First-principles data

Q: What does GGA-PBEsol give for Cl atom adsorption on the (111) surface of cubic cobalt metal (Fm-3m) ((1×1) (332) vicinal, B step (close-packed, triangular microfacet), w = 11.3 Å, step-site Cl with 1 + 1 Co neighbours (edge + terrace), Cl spacing along the step 7.3 Å) (remark: not checked against measurements; on a coarse k-mesh; may be a saddle)?
A: The energy relative to the most stable step site is 0.54 eV.